{"formula": "HfScN2", "sg": "R-3m, #166", "xc": "vdW-DF-cx", "density of states within about 0.2 eV of the Fermi level [states/eV per atom]": 0.228, "mean Fermi velocity [10⁵ m/s]": 8.566}
{"formula": "BGe2P", "sg": "I-42d, #122", "xc": "MACE-MPA-0 (machine-learned potential)", "shear modulus (Hill average) [GPa]": 45.03, "Young's modulus (Hill average) [GPa]": 119.4, "elastic constant C11 [GPa]": 158.2, "elastic constant C12 [GPa]": 94.64, "elastic constant C13 [GPa]": 92.66, "elastic constant C33 [GPa]": 154.0}
{"formula": "Ca3MgSr2Ba6", "sg": "Imm2, #44", "case": "uniaxial strain ∥ [100]: +1.5%, transverse dimensions constant", "xc": "DFT-PBEsol", "lowest optical phonon at the zone centre (negative if imaginary) [cm⁻¹]": 23.17}
{"formula": "Cu3Pt", "sg": "Pm-3m, #221", "case": "3 GPa", "xc": "DFT-HSE06", "remark": "without LO-TO splitting", "top optical phonon [cm⁻¹]": 234}
{"formula": "AuAgBaS2", "sg": "Cmme, #67", "xc": "PET-OMAD-S (machine-learned potential)", "bulk modulus [GPa]": 58}
{"formula": "Ag2MgSiS4", "sg": "I-42m, #121", "xc": "PET-OMat-S+D3(BJ) (machine-learned potential)", "remark": "without LO-TO splitting", "top optical phonon [cm⁻¹]": 505}
{"formula": "LaYCu2Ge2", "sg": "P-3m1", "xc": "DFT-PBEsol", "bulk modulus [GPa]": 92}
{"formula": "ordered ZrIn0.5Al0.5", "sg": "P4/mmm, #123", "case": "(100) biaxial strain, ε = -1%", "xc": "DFT (LDA)", "theoretical band gap [eV]": 0.00}
{"formula": "Rb3KSeTe", "sg": "R3m, #160", "xc": "DFT-r2SCAN", "mean electronic relative permittivity": 3.164, "long-wavelength refractive index (mean over directions)": 1.779, "birefringence (extraordinary less ordinary index)": -0.001}
{"formula": "HgAuCsTe2", "sg": "Cmme, #67", "xc": "SevenNet-0 (machine-learned potential)", "remark": "without LO-TO splitting", "top optical phonon [cm⁻¹]": 168}
{"formula": "LiHfRhSn", "sg": "F-43m", "xc": "PET-OMAD-S (machine-learned potential)", "energy of formation [eV per atom]": -0.73}
{"formula": "CdSrAg2Cl6", "sg": "R3, #146", "xc": "DFT-HSE06", "remark": "without LO-TO splitting", "top optical phonon [cm⁻¹]": 241}
{"formula": "In2SbBi", "sg": "P-4m2, #115", "xc": "DFT-PBEsol", "shear modulus (Hill average) [GPa]": 17.03, "Young's modulus (Hill average) [GPa]": 44.61, "elastic constant C11 [GPa]": 65.32, "elastic constant C12 [GPa]": 20.29, "elastic constant C13 [GPa]": 31.36, "elastic constant C33 [GPa]": 54.60}
{"formula": "Zn3CdSSe2Te", "sg": "P1", "case": "+1.6% uniaxial strain along [001], other dimensions held", "xc": "DFT-PBEsol", "lowest optical phonon at the zone centre (negative if imaginary) [cm⁻¹]": 57.79}
{"formula": "VMg3O4", "sg": "P2/c, #13", "case": "(100) biaxial strain, ε = -1.2%", "xc": "GW (G₀W₀@r2SCAN)", "theoretical band gap [eV]": 3.38}
{"formula": "Al3Ga2P2Sb3", "sg": "R3m, #160", "case": "6 GPa", "xc": "DFT-HSE06", "change in volume [%]": -7.471}
{"formula": "Rh2ZnGe", "sg": "P4/mmm", "xc": "DFT-PBEsol", "resistivity times mean free path, ρλ (mean over directions) [10⁻¹⁶ Ω m²]": 13.78, "resistivity times mean free path, ρλ (in the basal plane) [10⁻¹⁶ Ω m²]": 11.76, "resistivity times mean free path, ρλ (along c) [10⁻¹⁶ Ω m²]": 20.99, "Poisson's ratio (Hill average)": 0.373, "longitudinal speed of sound in a polycrystal [km/s]": 5.135, "transverse speed of sound in a polycrystal [km/s]": 2.309}
{"formula": "rocksalt CaTe", "sg": "Fm-3m, #225", "case": "(110) in-plane biaxial strain of +4.5%, no out-of-plane cell relaxation", "xc": "DFT-HSE06", "theoretical smallest direct gap [eV]": 3.214}
{"formula": "FeInF6", "sg": "P-1, #2", "xc": "DFT-PBEsol", "shear modulus (Hill average) [GPa]": 25.33, "Young's modulus (Hill average) [GPa]": 50.50, "largest spin moment on one atom [μB]": 4.039, "Poisson's ratio (Hill average)": -0.003, "longitudinal speed of sound in a polycrystal [km/s]": 3.486, "transverse speed of sound in a polycrystal [km/s]": 2.469}
{"formula": "AlGaInYP4", "sg": "Pm, #6", "xc": "DFT-r2SCAN", "mean distance from the P site to its first shell of neighbours [Å]": 2.474}
{"formula": "Ir3Ti2Sr", "sg": "P4/mmm, #123", "xc": "SevenNet-l3i5 (machine-learned potential)", "remark": "without LO-TO splitting", "top optical phonon [cm⁻¹]": 268}
{"formula": "AgCd2TlSe4", "sg": "I-42m", "xc": "PET-OMAD-S (machine-learned potential)", "lowest optical phonon at the zone centre (negative if imaginary) [cm⁻¹]": 39.31, "mean lattice thermal conductivity at 300 K [W/(m K)]": 3.640, "lattice thermal conductivity across the c axis at 300 K [W/(m K)]": 3.601, "lattice thermal conductivity along the c axis at 300 K [W/(m K)]": 3.719, "mean lattice thermal conductivity at 300 K with a single isotope of each element [W/(m K)]": 3.669}
{"formula": "delta-Al3Ni2", "sg": "P-3m1, #164", "xc": "SCAN", "volume [Å³ per atom]": 13.3}
{"formula": "Cd4Zn2Al", "sg": "I4/mmm", "xc": "DFT-r2SCAN", "energy of formation [eV per atom]": 0.16}